* elementary step SiH<sub>3</sub>OCH(CH<sub>2</sub>N(CH<sub>3</sub>)<sub>2</sub>)(CH<sub>3</sub>)* → SiH<sub>2</sub>OCH(CH<sub>2</sub>N(CH<sub>3</sub>)<sub>2</sub>)(CH<sub>3</sub>)* + H* on NiSi(111) with mixed Ni/Si termination: optB88-vdW//rev-vdW-DF2 (remark: not checked against measurements) reaction energy with each species adsorbed separately -1.04 eV
* H<sub>2</sub>S on the α-cristobalite SiO<sub>2</sub>(101) facet with 4.9 Cl atoms per nm², associative (non-dissociative) adsorption at 0.61 nm⁻²: ωB97M-V//r²SCAN+rVV10 (remark: not checked against measurements) ΔE<sub>ads</sub> (negative means binding) -0.24 eV
* bare (110) face of tungsten, reaction Hf(NMe2)4 → C8H23HfN4* + H* (by C-H scission; Hf(NMe2)4 = tetrakis(dimethylamido)hafnium) at a full inhibitor layer of bis(dimethylamino)dimethylsilane (bound by SiMe2(NMe2)2 → SiC4H12N* + C2H6N*; 1.3 per nm²), less one molecule per cell,, A = 1.48 nm² per cell: rev-vdW-DF2//r²SCAN+rVV10 (remark: not checked against measurements) apparent activation energy relative to the separated reactants -1.61 eV, activation barrier relative to the adsorbed state 0.35 eV, change in transition-state energy on inhibition, inhibited minus uninhibited, most favourable site on each surface 1.43 eV, reaction energy to the adsorbed products, relative to the separated reactants -2.41 eV
* hexagonal ZrB<sub>2</sub> in No. 191, migration of the Zr vacancy, matrix self-diffusion: PBEsol on r²SCAN geometries (remark: not checked against measurements; activation energies built on it missed their lab check) migration barrier within the (001) plane 6.25 eV, upper bound on the migration barrier for three-dimensional diffusion 8.47 eV